* Hf3SnO8 (hafnium tin oxide) (space group No. 3): DD-RSH-CAM with spin-orbit coupling calculated DD-RSH-CAM minimum direct gap minus fundamental gap 0.12 eV
* silicon(II) sulfide (SiS) (space group No. 63): DD-RSH-CAM calculated DD-RSH-CAM minimum direct gap minus fundamental gap 0.08 eV
* LaRhTeO6 (space group No. 163): DD-RSH-CAM with spin-orbit coupling calculated DD-RSH-CAM minimum direct gap minus fundamental gap 0.19 eV
* BaDyCuTe3 (barium dysprosium copper telluride) (space group No. 63): DD-RSH-CAM (remark: 4f levels left out) calculated DD-RSH-CAM minimum direct gap minus fundamental gap 0.29 eV
* Ca5Ga6O14 (calcium gallium oxide) (space group No. 36): DD-RSH-CAM with spin-orbit coupling calculated DD-RSH-CAM minimum direct gap minus fundamental gap 0.00 eV
* ordered CdSe0.25S0.75 (space group No. 215): DD-RSH-CAM with spin-orbit coupling calculated DD-RSH-CAM minimum direct gap minus fundamental gap 0.00 eV
* Cd4TeSeS2 (space group No. 121): DD-RSH-CAM with spin-orbit coupling calculated DD-RSH-CAM minimum direct gap minus fundamental gap 0.00 eV
* Y2Hf2O5S2 (space group No. 139): DD-RSH-CAM with spin-orbit coupling calculated DD-RSH-CAM minimum direct gap minus fundamental gap 0.00 eV
* copper(I) tetracyanoborate (CuBC4N4) (space group No. 215): DD-RSH-CAM with spin-orbit coupling calculated DD-RSH-CAM minimum direct gap minus fundamental gap 0.13 eV
* orthorhombic perovskite neodymium scandium oxide: DD-RSH-CAM (remark: 4f levels left out) calculated DD-RSH-CAM minimum direct gap minus fundamental gap 0.03 eV
* Y3TaO7 (space group C2221): DD-RSH-CAM with spin-orbit coupling calculated DD-RSH-CAM minimum direct gap minus fundamental gap 0.22 eV
* beta-beryllium monoxide: DD-RSH-CAM calculated DD-RSH-CAM minimum direct gap minus fundamental gap 0.04 eV
* InAl2As3 (space group Cc): DD-RSH-CAM with spin-orbit coupling calculated DD-RSH-CAM minimum direct gap minus fundamental gap 0.05 eV
* Ra5Nb4O15 (space group P-3m1): DD-RSH-CAM with spin-orbit coupling calculated DD-RSH-CAM minimum direct gap minus fundamental gap 0.03 eV
* LaTiSbO6 (space group P312): DD-RSH-CAM with spin-orbit coupling calculated DD-RSH-CAM minimum direct gap minus fundamental gap 0.19 eV
* Lu2BeO4 (lutetium beryllium oxide) (space group No. 62): DD-RSH-CAM with spin-orbit coupling calculated DD-RSH-CAM minimum direct gap minus fundamental gap 0.00 eV
* MgSc2O4 (magnesium scandium oxide) (space group No. 227): DD-RSH-CAM calculated DD-RSH-CAM minimum direct gap minus fundamental gap 0.00 eV
* ordered Mg0.75Cd0.25S (space group No. 215): DD-RSH-CAM with spin-orbit coupling calculated DD-RSH-CAM minimum direct gap minus fundamental gap 0.00 eV
* Cu2Ga2Se3S (space group No. 5): DD-RSH-CAM with spin-orbit coupling calculated DD-RSH-CAM minimum direct gap minus fundamental gap 0.00 eV
* BiCu3S3 (bismuth copper sulfide) (space group No. 19): DD-RSH-CAM with spin-orbit coupling calculated DD-RSH-CAM minimum direct gap minus fundamental gap 0.14 eV
* gallium(II) oxide (GaO) (space group No. 44): DD-RSH-CAM with spin-orbit coupling calculated DD-RSH-CAM minimum direct gap minus fundamental gap 0.03 eV
* caesium lead triiodide (CsPbI3) (space group No. 62): DD-RSH-CAM with spin-orbit coupling calculated DD-RSH-CAM minimum direct gap minus fundamental gap 0.05 eV
* Ba2GeSi3O10 (space group No. 4): DD-RSH-CAM with spin-orbit coupling calculated DD-RSH-CAM minimum direct gap minus fundamental gap 0.09 eV
* Ba2NdAlO5 (barium neodymium aluminum oxide) (space group No. 4): DD-RSH-CAM (remark: 4f levels left out) calculated DD-RSH-CAM minimum direct gap minus fundamental gap 0.03 eV
* double perovskite Sr2ScTaO6 (space group No. 14): DD-RSH-CAM with spin-orbit coupling calculated DD-RSH-CAM minimum direct gap minus fundamental gap 0.04 eV
* RbCu2TaTe4 (rubidium copper tantalum telluride) (space group No. 40): DD-RSH-CAM with spin-orbit coupling calculated DD-RSH-CAM minimum direct gap minus fundamental gap 0.04 eV
* Tm3Sc2Al3O12 (space group Ia-3d): DD-RSH-CAM (remark: 4f levels left out) calculated DD-RSH-CAM minimum direct gap minus fundamental gap 0.00 eV
* Ag2InGaTe4 (silver indium gallium telluride) (space group No. 82): DD-RSH-CAM with spin-orbit coupling calculated DD-RSH-CAM minimum direct gap minus fundamental gap 0.00 eV
* BaCdOTe (space group No. 186): DD-RSH-CAM with spin-orbit coupling calculated DD-RSH-CAM minimum direct gap minus fundamental gap 0.00 eV
* LaRhF6 (lanthanum rhodium fluoride) (space group No. 148): DD-RSH-CAM with spin-orbit coupling calculated DD-RSH-CAM minimum direct gap minus fundamental gap 0.08 eV
* Mg4ZnSe5 (space group R3m): DD-RSH-CAM with spin-orbit coupling calculated DD-RSH-CAM minimum direct gap minus fundamental gap 0.00 eV
* yttrium orthoborate (YBO3) (space group No. 63): DD-RSH-CAM with spin-orbit coupling calculated DD-RSH-CAM minimum direct gap minus fundamental gap 0.03 eV